Simulation summary

r²SCAN gives rhombohedral BaCa2Zn2Sn2 in No. 166 a closest Ca–Zn contact distance of 2.91 Å, a closest Zn–Sn contact distance of 2.96 Å and a closest Ba–Sn contact distance of 3.67 Å.
r²SCAN predicts that Y4CuZn2Al in R-3m has a closest Y–Cu contact distance of 2.97 Å, a closest Y–Zn contact distance of 3.02 Å and a closest Y–Al contact distance of 3.11 Å.
r²SCAN gives hexagonal Ti3Pd2In3 in No. 189 a closest Ti–Pd contact distance of 2.72 Å and a closest Pd–In contact distance of 2.88 Å.
r2SCAN+U predicts that monoclinic Np2O5 in No. 13 has a closest Np–O contact distance of 1.87 Å.
r2SCAN+rVV10 predicts that rhombohedral RbBiSeS in No. 160 has a closest Bi–S contact distance of 2.87 Å, a closest Bi–Se contact distance of 2.94 Å and a closest Rb–S contact distance of 3.34 Å.
r²SCAN gives Pt6AuB3 in P1 a closest Pt–B contact distance of 2.07 Å and a closest Pt–Au contact distance of 2.76 Å.
r2SCAN+rVV10 gives Er2YbSe4 in Pnma a closest Er–Se contact distance of 2.79 Å and a closest Yb–Se contact distance of 2.93 Å.
r2SCAN+rVV10 gives monoclinic CdGa2Te2Se2 in No. 5 a closest Ga–Se contact distance of 2.43 Å, a closest Ga–Te contact distance of 2.61 Å and a closest Cd–Se contact distance of 2.67 Å.
r2SCAN+rVV10 gives monoclinic C14H18Br2N2O2 in No. 14 a closest H–N contact distance of 1.02 Å, a closest C–H contact distance of 1.08 Å, a closest C–O contact distance of 1.23 Å, a dNN(C–C) of 1.39 Å and a closest C–Br contact distance of 2.03 Å.
r²SCAN predicts that tetragonal Sr2Mg3In4Al in No. 115 has a closest Mg–In contact distance of 2.81 Å, a closest In–Al contact distance of 2.88 Å and a closest Sr–In contact distance of 3.54 Å.
r²SCAN predicts that tetragonal Zr2V2GeSi in No. 99 has a closest V–Si contact distance of 2.56 Å, a closest V–Ge contact distance of 2.60 Å, a closest Zr–Si contact distance of 2.74 Å and a closest Zr–Ge contact distance of 2.75 Å.
r²SCAN gives trigonal LaHfSbO6 in No. 149 a closest Sb–O contact distance of 1.99 Å, a closest Hf–O contact distance of 2.09 Å and a closest La–O contact distance of 2.47 Å.